[HSE] wurtzite AlN, titanium on the aluminum site complexed with zinc on the aluminum site, charge -1, spin 1/2, about Cs symmetry, nucleus: N with 3 Al at 1.87 Å and 1 Ti at 2.10 Å, 2.1 Å from the atom with the most spin: ¹⁴N A-tensor eigenvalue of smallest magnitude = -0.75 MHz, principal component of A(¹⁴N) with the second-largest magnitude = -4.11 MHz, A(¹⁴N) principal value (largest in magnitude) = -4.33 MHz, core-polarization contribution to the ¹⁴N isotropic hyperfine coupling constant = -0.29 MHz
[HSE] wurtzite GaN, iridium on the gallium site, charge +1, spin 1/2, about Cs symmetry, nucleus: N with 1 Ir at 1.97 Å and 3 Ga at 1.98 to 1.99 Å, 1.97 Å from the atom with the most spin: ¹⁴N A-tensor eigenvalue of smallest magnitude = -1.69 MHz, principal component of A(¹⁴N) with the second-largest magnitude = -3.46 MHz, A(¹⁴N) principal value (largest in magnitude) = 6.47 MHz, core-polarization contribution to the ¹⁴N isotropic hyperfine coupling constant = -2.21 MHz
[HSE] hexagonal BN, carbon on the nitrogen site complexed with carbon on the nitrogen site, at the measured lattice, charge +1, spin 1/2, about C2v symmetry, nucleus: N with 3 B at 1.44 Å, 2.59 Å from the atom with the most spin: ¹⁴N A-tensor eigenvalue of smallest magnitude = -1.22 MHz, principal component of A(¹⁴N) with the second-largest magnitude = -1.51 MHz, A(¹⁴N) principal value (largest in magnitude) = 14.7 MHz, core-polarization contribution to the ¹⁴N isotropic hyperfine coupling constant = -5.43 MHz
[HSE] Si2N2O (Cmc21), Mn on Si's site, charge +1, spin 1, about C1 symmetry, nucleus: N with 1 Mn at 1.75 Å and 2 Si at 1.75 to 1.77 Å, 1.75 Å from the atom with the most spin: ¹⁴N A-tensor eigenvalue of smallest magnitude = -3.53 MHz, principal component of A(¹⁴N) with the second-largest magnitude = -4.06 MHz, A(¹⁴N) principal value (largest in magnitude) = -8.37 MHz, core-polarization contribution to the ¹⁴N isotropic hyperfine coupling constant = 0.79 MHz
[HSE] corundum (Al2O3), fluorine on the oxygen site complexed with nitrogen on the oxygen site, charge -1, spin 1/2, about C1 symmetry, nucleus: N with 4 Al at 1.83 to 1.90 Å, part of the defect, 3.24 Å from the atom with the most spin (remark: this charge is never the stable one): ¹⁴N A-tensor eigenvalue of smallest magnitude = 11.7 MHz, principal component of A(¹⁴N) with the second-largest magnitude = 11.7 MHz, A(¹⁴N) principal value (largest in magnitude) = 14.0 MHz, core-polarization contribution to the ¹⁴N isotropic hyperfine coupling constant = -0.35 MHz
[HSE] cubic Y2O3, nitrogen on the oxygen site complexed with nitrogen on the oxygen site, charge +3, spin 1/2, about C1 symmetry, nucleus: N with 1 N at 1.18 Å and 3 Y at 2.42 to 2.95 Å, part of the defect and with the most spin: ¹⁴N A-tensor eigenvalue of smallest magnitude = -15.0 MHz, principal component of A(¹⁴N) with the second-largest magnitude = -15.7 MHz, A(¹⁴N) principal value (largest in magnitude) = 56.5 MHz, core-polarization contribution to the ¹⁴N isotropic hyperfine coupling constant = -23.0 MHz
[HSE] m-HfO2, indium on the hafnium site complexed with nitrogen on the oxygen site, charge -1, spin 1/2, on the O site with 3 Hf at a mean 2.08 Å, about C1 symmetry, nucleus: N with 2 Hf at 2.10 to 2.16 Å and 1 In at 2.11 Å, part of the defect and with the most spin (remark: this charge is never the stable one): ¹⁴N A-tensor eigenvalue of smallest magnitude = -17.2 MHz, principal component of A(¹⁴N) with the second-largest magnitude = -17.9 MHz, A(¹⁴N) principal value (largest in magnitude) = 95.7 MHz, core-polarization contribution to the ¹⁴N isotropic hyperfine coupling constant = -38.2 MHz
[HSE] anatase TiO2, fluorine on the oxygen site complexed with nitrogen on the oxygen site, charge +1, spin 1/2, about Cs symmetry, nucleus: N with 3 Ti at 2.00 to 2.05 Å, part of the defect and with the most spin (remark: this charge is never the stable one): ¹⁴N A-tensor eigenvalue of smallest magnitude = -15.4 MHz, principal component of A(¹⁴N) with the second-largest magnitude = -15.6 MHz, A(¹⁴N) principal value (largest in magnitude) = 94.4 MHz, core-polarization contribution to the ¹⁴N isotropic hyperfine coupling constant = -38.8 MHz